Within r2SCAN+rVV10, the etch step (*Ge)2GeF2 + F(g) → (*Ge)GeF3 + *Ge• (F• breaking the Ge-Ge back bond; once the site has reacted with 1 HF) on Ge(100)-(2×1) passivated with one H per dimer atom (two per dimer) (cell area 1.28 nm²) (remark: its electronic state is in doubt) is found to have a zero-point energy correction to the reaction energy, from separated reactants to product of 0.05 eV.
The reaction Ge-O + NH3 → Ge-NH2 + H-O of one molecule with one Ge-O bond in vitreous GeO2 (single reaction site picked for a low TS: breaking bond 1.75 Å, first shell of attacked Ge 4 O, first shell of leaving O 2 Ge, angle at leaving atom 160°) was studied in r2SCAN+rVV10 (remark: a learned potential made the glass; the product is barely a minimum), where its ΔZPE of reaction (vs. free molecule + bare glass) equals 0.08 eV.
Within r2SCAN+rVV10, the reaction B-C + HBr → B-Br + H-C of one molecule with one B-C bond in amorphous SiBCN with 8% H (modelled as Si28B24N54C8H10) (at one 1.63 Å bond picked for a low transition state, with the attacked B bonded to 2 N and 1 C, and the leaving C to 3 B and 1 Si at angles of 99°, 117° and 120° to the bond) (remark: the glass is a bond-switching model; this glass's gap and easiest reactions may be those of defects; the molecule splits at another bond first) is found to have a ΔZPE of reaction (vs. free molecule + bare glass) of 0.16 eV.
Within r2SCAN+rVV10, the reaction Ga-O + HBr → Ga-Br + H-O of one molecule with one Ga-O bond in vitreous InGaZnO4 (at one 1.87 Å bond of the attacked GaO5 unit, selected for low transition-state energy, the leaving O bound to 2 Ga and 1 Zn at 115° and 123° from the bond) (remark: a learned potential made the glass; other bonds change too; the molecule falls apart with no barrier; the attacked bond doesn't fully break; includes a lasting rearrangement of the glass) is found to have a ΔZPE of reaction (vs. free molecule + bare glass) of 0.13 eV.
Within r2SCAN+rVV10, the reaction Si-Si + CH3OH → Si-OCH3 + H-Si of one molecule with one Si-Si bond in hydrogenated amorphous silicon, with 10% H (modelled as H12Si108) (at one 2.47 Å bond picked for a low transition state, with the attacked Si bonded to 4 Si, and the leaving Si to 4 Si at angles of 102°, 104° and 135° to the bond) (remark: a learned potential made the glass; some cells of the glass have a lower form) is found to have a ΔZPE of reaction (vs. free molecule + bare glass) of -0.01 eV.
The reaction Mg-O + HF → Mg-F + H-O of one molecule with one Mg-O bond in vitreous CaMgSi2O6 (at one 1.91 Å bond picked for a low product, with the attacked Mg bonded to 5 O, and the leaving O to 1 Si, 1 Mg and 1 Ca at angles of 98° and 123° to the bond) was studied in r2SCAN+rVV10 (remark: a learned potential made the glass; other bonds change too; the molecule falls apart with no barrier; the attacked bond doesn't fully break), where its ΔZPE of reaction (vs. free molecule + bare glass) equals 0.11 eV.
The reaction C3H7* → H* + C3H6(g) (β-hydride elimination; the group's β H atom goes to a surface Ge atom that is two bonds from its site) at the two atoms of one dimer (Ge-C3H7 and Ge-H) on Ge-terminated Si(001)-2×1, otherwise clean (simulation cell of area 2.36 nm²) was studied in r2SCAN+rVV10 (remark: a state with two lone dangling bonds may have a lower, spin-polarized form), where its zero-point correction to the reaction energy to the separated products equals -0.16 eV.
The etch step *SnBr2 + HBr(g) → *SnBr2-Br + H (on 1 O) (HBr splitting its H-Br bond; once the site has reacted with 2 HBr) on bare rutile SnO2(110) (1.29 nm² cell) was studied in r2SCAN+rVV10 (remark: a surface atom is also pulled from its site; other bonds change too; sensitive to the slab's thickness; the product isn't quite the equation's), where its ZPE correction to the reaction energy (separated reactants → product) equals 0.14 eV.
The etch step (*Si)Si(OH)3 + H2O2(g) → *Si(OH) + Si(OH)4(g) (H2O2 breaking the last Si-Si back bond; once the site has reacted with 2 H2O) on Si(110), with one H on each top Si atom (1.25 nm² cell) was studied in r2SCAN+rVV10 (remark: may include the relief of strain in an etched pit), where its zero-point contribution to ΔE_rxn from separated reactants to separated products equals 0.02 eV.
The etch step (*P)2(*PH)InCl → the surface without it + InCl(g) (InCl leaving; once the site has reacted with 1 HCl) on clean (110) surface of InP (cell area 1.47 nm²) was studied in r2SCAN+rVV10, where its zero-point correction to the reaction energy to the separated products equals -0.06 eV.
The etch step *InBr + Br2(g) → *InBr-Br + Br (on 1 As), where Br is shared with In (Br2 splitting its Br-Br bond; once the site has reacted with 1 Br2) on bare InAs(110) (1.57 nm² cell) was studied in r2SCAN+rVV10 (remark: other bonds change too; the product isn't quite the equation's), where its zero-point energy correction to the reaction energy, from separated reactants to product equals 0.01 eV.
Within r2SCAN+rVV10, the etch step (*NH)(*O)2SiF + HF(g) + NH3(g) → (*O)2SiF2···*NH2 + NH3(g) (HF adding across the Si-N back bond, with NH3 as the proton's relay; NH in place of one of the site's O neighbours) on α-cristobalite SiO2(101) with 4.9 single silanols per nm² (1.63 nm² cell) is found to have a zero-point vibrational energy correction to the overall reaction energy, separated reactants to separated products of 0.16 eV.